According to r²SCAN, Zr2V3W4Mo (Cmm2) (+1% uniaxial strain along [010]) has a near-Fermi-level density of states (DOS, window half-width ≈ 0.2 eV) of 0.921 states/eV per atom, a strain-induced change in total energy of 0.977 meV/atom and a uniaxial stress (tension positive) of 2.081 GPa. At the AM05 level, Co2RhTa (P4/mmm) (+1.5% biaxial strain in the (100) plane) shows a near-Fermi-level density of states (DOS, window half-width ≈ 0.2 eV) of 0.881 states/eV per atom and a Fermi velocity averaged over the Fermi surface of 2.958 10⁵ m/s.